Calculated properties

α-cristobalite SiO2(101) surface with 4.9 single silanol groups per nm², O atom (in C4H10O2Sb; bonded to C and Sb; accepting an H bond from O) of the adsorbed product of the step O-H* + Sb(OEt)3 → O-Sb(OEt)2* + EtOH, coverage 0.61 per nm² | HSE06 ΔSCF on r2SCAN+rVV10 geometries (remark: its lab check passed, but had no case like this; the product may have lower forms; less sure, as electrons probably drifted into a level that the hole pulls down) | O 1s binding energy (referenced to the vacuum level of the adsorbate-free surface, calibrated to one measured line) 537.16 eV | O 1s binding energy shift relative to the substrate peak -0.79 eV
amorphous HfO2 with 6.7 OH per nm², O atom (in a molecule with no bond to the surface; bonded to S; one of 2 alike) of intact adsorbed MeSO3H, coverage 0.84 per nm² | PBEsol ΔSCF on r2SCAN+rVV10 geometries (remark: its lab check passed, but had no case like this; one small patch, and a learned potential made the glass; at best metastable, as a reacted form is lower) | O 1s binding energy (referenced to the vacuum level of the adsorbate-free surface, calibrated to one measured line) 536.79 eV | O 1s binding energy shift relative to the substrate peak 2.28 eV
hydroxylated (0001) slab of wurtzite ZnO (bridging OH: 5.6 nm⁻²), surface O atom (bonded to H and Zn, and to In of the adsorbate; donating an H bond to O; 0.6 Å above the adsorbate-free surface's top heavy atom) beside the adsorbed product of the step O-H* + InMe2(dmp) → O-InMe(dmp)* + CH4 (dmp = 3-dimethylaminopropyl), coverage 0.92 per nm² | HSE06 ΔSCF on r2SCAN+rVV10 geometries (remark: its lab check passed, but had no case like this; the slab has an unscreened polarization field; the slab's own field lowers the top's lines by roughly 0.2 eV against the substrate's; the product may have lower forms) | O 1s binding energy (referenced to the vacuum level of the adsorbate-free surface, calibrated to one measured line) 534.09 eV | O 1s binding energy shift relative to the substrate peak 0.97 eV